| Formula | Case | Method | Remark | Calculated mean energy of the majority-spin Mn d level in the gap (above the valence band edge) [eV] | Calculated bottom of the majority-spin Mn d level in the gap (above the valence band edge) [eV] | Calculated top of the majority-spin Mn d level in the gap (above the valence band edge) [eV] | Filling of the majority-spin Mn d level in the gap [%] | Share on Mn of the majority-spin Mn d level in the gap [%] |
|---|---|---|---|---|---|---|---|---|
| ZnO (hexagonal, P63mc) with 2.78% Mn occupancy on the Zn site (1.2×10²¹ cm⁻³) | periodic neutral impurities, r2SCAN lattice of the undoped host, spin-orbit coupling neglected | HSE06 on r²SCAN geometries | not checked against measurements; the valence band edge is ill-defined | 0.56 | 0.45 | 0.67 | 100 | 57 |